Crystal, Space group, System, Theory, Remark, Result
Gd7YO12, I212121, "neutral O vacancy, site 8d at 0.1 0.14 0.37, O-rich", r2SCAN, -, E_f 6.79 eV
trigonal In2SeS2, "P-3m1, trigonal", "sulfur-site vacancy, in the growth that favours it most", r²SCAN+rVV10 with HSE06 band edges, "further charges may be stable; By its imaginary polar vibration the perfect crystal would distort at 0 K, and these numbers are for the undistorted form", defect formation energy of the +2 charge state for EF at the valence band edge -2.02 eV; defect formation energy of the +1 charge state for EF at the valence band edge -0.97 eV; defect formation energy of the 0 charge state for EF at the valence band edge 0.08 eV